First-principles data

crystal & symmetry & case & functional & remark & largest spin moment on one atom [μB] \\
\hline
monoclinic RuLa$_2$CaO$_6$ & P2$_1$/c, #14 & - & DFT (PBEsol) & - & 1.196 \\
monoclinic VCsP$_2$S$_7$ & C2, #5 & - & r²SCAN+D3(BJ) & - & 1.807 \\
SrCu3O4 & Cmmm & - & r²SCAN+D4 & - & 0.573 \\
orthorhombic NiCoCa$_2$N$_2$ & Pmmm, #47 & Os$_{Co}$, 1 in 4 & HSE12s & - & 2.307 \\
tetragonal FeSrCa$_2$O$_6$ & I4/m, #87 & - & MS-PBEl & - & 2.328 \\
monoclinic MnHfO$_4$(010) slab & P2/c, #13 & 5.1 Å film & DFT (PBEsol) & not the ground state & 2.343 \\
monoclinic MnMgF$_4$(001) slab & C2/c, #15 & 7.3 Å film & HSE06 hybrid DFT & - & 4.358 \\
Ba2SrFeO6 & I4/m & (100) surface, 5.9 Å film & HSE06 hybrid DFT & - & 2.335 \\
monoclinic MnInF$_3$(100) slab & C2/m, #12 & 10.8 Å film & HSE06 hybrid DFT & not the ground state & 4.395 \\
monoclinic NiCu$_2$GeO$_5$ & C2/m, #12 & - & r2SCAN meta-GGA & - & 1.695 \\
rhombohedral Ni$_2$AgAsO$_6$ & R3, #146 & - & r2SCAN meta-GGA & - & 1.628 \\
Hf2ZrVSe8 & P2/m & - & HSE06+D3(BJ) & - & 1.799 \\
rhombohedral PtCuF$_6$(10$\bar{1}$0) slab & R$\bar{3}$, #148 & 7.2 Å film & HSE06 hybrid DFT & - & 1.087 \\
rhombohedral GaMn$_4$Ge$_3$ & R3, #146 & - & DFT-LDA & doubtful: the pseudopotential, basis or grid may have caused an error & 2.214 \\
cubic AuNi$_4$Yb & F$\bar{4}$3m, #216 & V$_{Ni}^{×}$, 24-atom cell & DFT (PBEsol) & - & 0.423 \\
PtPd2Ni5 & Pmm2 & neutral Ni vacancy (site 5 of 5), 32-atom cell & r²SCAN+rVV10 & - & 0.998 \\
scheelite gadolinium niobate(001) slab & - & 8.3 Å film & DFT (PBEsol) & - & 6.872 \\
tetragonal NiVBaP$_2$(100) slab & I$\bar{4}$m2, #119 & 7.7 Å film & HSE06 hybrid DFT & - & 1.845 \\
alpha-Y$_2$NCl$_3$ & - & V$_{Cl}^{×}$ (8-fold site), 24-atom cell & SCAN+rVV10 & - & 0.100 \\
tetragonal FeK$_3$O$_2$ & P4$_1$2$_1$2, #92 & - & DFT (PBEsol) & - & 2.498 \\
orthorhombic CuAgF$_3$ & Pnma, #62 & - & WC & - & 0.075 \\
MoSn4S10 & C2/m & sheet, 2 layers & HSE06 hybrid DFT & - & 1.430 \\
orthorhombic barium vanadium sulfide(110) slab & - & 23.0 Å film & HISS & - & 1.157 \\
PbSb2O6-type manganese antimonate(11$\bar{2}$0) slab & - & 5.2 Å film & LDA+U & doubtful: the cell's symmetry or starting geometry may have kept it from a lower structure & 3.053 \\
scheelite-type praseodymium arsenate & - & - & PBEsol+U & - & 1.911 \\
trigonal Al$_2$InAs$_3$ & P3m1, #156 & V$_{As}^{×}$ (site 3 of 6), 36-atom cell & r2SCAN meta-GGA & - & 0.080 \\
monoclinic NiYF$_5$ & C2/c, #15 & - & LDA+U & not the ground state & 1.762 \\
trigonal NiSn$_2$F$_6$(10$\bar{1}$0) slab & P$\bar{3}$, #147 & 20.3 Å film & DFT (PBEsol) & - & 1.652 \\
Mn2GeSe4 & I-42m & (101) surface, 5.1 Å film & HSE06 hybrid DFT & not the ground state & 4.493 \\
monoclinic CuPdBr$_6$ & C2/m, #12 & freestanding sheet, 2 layers & HSE06+D3(BJ) & - & 0.570 \\
KNaMnH6 & F-43m & - & DD-r²SCANH & - & 3.347 \\
ReOCl4 & I4 & - & TASK & - & 0.866 \\